Calculated properties

rutile TiO2 (space group P42/mnm, #136) was studied in PET-MAD-S 1.6 (machine-learned potential) (remark: without LO-TO splitting), where its highest phonon wavenumber at q = 0 (without LO–TO splitting) equals 782 cm^-1. In experiments on it, the highest zone-centre phonon is 826 cm⁻¹ (rutile, B2g, highest Raman-active mode).
Within PBEsol, Rb2MnS2 (space group Ibam, #72) (remark: not the ground state) is found to have a maximum atom-resolved spin moment of 4.188 Bohr magnetons.
Within MACE-MPA-0 (machine-learned potential), TaTiRu2 (space group P4/mmm, #123) ((100) plane strained biaxially by -3%) is found to have an atomic volume of 14.9 Å³ per atom.
Within PBEsol, CoPtNi2Si4 (space group Pm, #6) is found to have a lattice parameter a of 5.227 Å, a b-axis length of 3.334 Å, a length of lattice vector c of 5.731 Å, a crystal density of 8.043 g/cm3, an average distance from each atom to its closest neighbor of 2.288 Å and a cell angle beta (conventional cell) of 90.35 degrees.
YAlO3 (space group R32, #155) was studied in MACE-MPA-0+D3(BJ) (machine-learned potential) (remark: without LO-TO splitting), where its highest phonon wavenumber at q = 0 (without LO–TO splitting) equals 692 cm^-1.
GaAlAsSb (space group R3m) was studied in rev-vdW-DF2, where its atomic volume equals 26.6 Å³ per atom.
Within HSE06, TaNb3As2P2 (space group Cm, #8) (under uniaxial strain of -2.4% in the [010] direction) is found to have a calculated Eg of 0.00 eV.
In5As4Sb (space group R3m) was studied in MACE-MPA-0+D3(BJ) (machine-learned potential), where its C44 equals 15.65 GPa.
BiSbTe4 (space group P-6m2, #187) was studied in PBE+D3(BJ), where its near-Fermi-level density of states (DOS, window half-width ≈ 0.2 eV) equals 0.710 states/eV per atom.
Within PBE, Zr3Si5C8 (space group P3m1, #156) (under uniaxial strain of -1% in the [0001] direction) (remark: without LO-TO splitting) is found to have a highest phonon wavenumber at q = 0 (without LO–TO splitting) of 874 cm^-1.
Co2Ni5Al7 (space group P2/m) (+1.2% biaxial strain in the (010) plane) was studied in LDA, where its calculated Eg equals 0.00 eV.
Cd2Zn2S3Se (space group Pmm2, #25) was studied in PET-MAD-S 1.6+D3(BJ) (machine-learned potential), where its B0 equals 66 GPa.
Within LDA, hexagonal K3Bi (space group P63/mmc) is found to have a C44 of 5.42 GPa, a Poisson's ratio (Voigt–Reuss–Hill average) of 0.280, a polycrystalline longitudinal elastic wave velocity vl of 2.795 km/s, a transverse wave speed cT in a polycrystalline solid of 1.545 km/s and a Debye temperature derived from elastic moduli of 149.1 K.
BaSrTi2O6 (space group P4/mmm, #123) was studied in PBE, where its calculated Eg equals 1.83 eV. Experiment gives Ba0.5Sr0.5TiO3 (alloy, Pm-3m) an optical gap of 3.96 eV (film).
SnSi2O6 (space group C2) (-0.8% biaxial strain in the (001) plane) was studied in PBEsol (remark: doubtful), where its hole conductivity effective mass (directional harmonic mean) equals 3.071 m0.
Hf2V (space group P-6m2) was studied in PBEsol, where its atomic volume equals 18.7 Å³ per atom.
Within LDA, Co4Al3Fe (space group P4/mmm) (+3% biaxial strain in the (100) plane, other dimensions held) is found to have a near-Fermi-level density of states (DOS, window half-width ≈ 0.2 eV) of 0.421 states/eV per atom, a spin polarization near EF of 39.20 % and a maximum atom-resolved spin moment of 2.870 Bohr magnetons.
MgCd2O3 (space group P3m1, #156) (at p = 16 GPa) was studied in PBEsol, where its atomic volume equals 13.0 Å³ per atom.
AlB7N4P4 (space group Pmm2, #25) was studied in GFN1-xTB (tight binding), where its hole conductivity effective mass (directional harmonic mean) equals 2.042 m0.
Pd2HgMgO4 (space group C2/m, #12) was studied in LDA, where its near-Fermi-level density of states (DOS, window half-width ≈ 0.2 eV) equals 0.586 states/eV per atom.
Within LDA+U, In2O3 (space group P-3m1, #164) is found to have a calculated Eg (direct) of 0.890 eV. Experiment gives In2O3 (cubic, Ia-3) a band gap of 2.8 eV (direct).
Within r2SCAN+rVV10, GeO (space group P4/nmm, #129) (at p = 0.5 GPa) is found to have a softest optical mode frequency at q = 0 (negative if unstable) of 129.6 cm^-1.
SnGe4Si (space group P3m1, #156) ((11-20) plane strained biaxially by -0.75%) was studied in PBE0, where its calculated Eg equals 0.00 eV.
Within PBE, CaSnZr2O6 (space group P4/mmm, #123) is found to have a lattice parameter a of 4.151 Å, a length of lattice vector c of 8.314 Å, a crystal density of 5.068 g/cm3 and an average distance from each atom to its closest neighbor of 2.238 Å.
Within MACE-MPA-0 (machine-learned potential), CaReSbBi (space group I4/mmm, #139) is found to have an atomic volume of 25.0 Å³ per atom.
CaHI (space group P63/mmc) was studied in PBE (remark: without LO-TO splitting), where its highest phonon wavenumber at q = 0 (without LO–TO splitting) equals 819 cm^-1.
W2MoGe3Si3 (space group Cm, #8) (under uniaxial strain of -1.5% in the [001] direction) was studied in PBEsol, where its atomic volume equals 14.0 Å³ per atom.
Cs3BrI2 (space group P4/mmm, #123) was studied in MACE-MPA-0 (machine-learned potential), where its GH equals 5.20 GPa, its VRH-averaged elastic modulus E equals 13.35 GPa, its C11 equals 21.38 GPa, its C12 equals 4.41 GPa, its C13 equals 4.72 GPa and its C33 equals 22.77 GPa.
zeta′-Au5Sn ((0001) plane strained biaxially by +0.75%) was studied in r2SCAN (remark: doubtful: the k-mesh, or the interpolation on it, may be too coarse), where its strain component in the direction normal to (0001) equals -0.988 %.
LaLuAl2O6 (space group P-3m1) (at 9 GPa) was studied in r2SCAN, where its hole conductivity effective mass (directional harmonic mean) equals 2.117 m0.
RuCuAl (space group F-43m) was studied in PBEsol, where its polycrystalline longitudinal elastic wave velocity vl equals 5.033 km/s, its transverse wave speed cT in a polycrystalline solid equals 1.484 km/s and its Debye temperature derived from elastic moduli equals 205.7 K.
Within PBE, Mg3HgO4 (space group Cm, #8) is found to have a calculated Eg (direct) of 0.721 eV.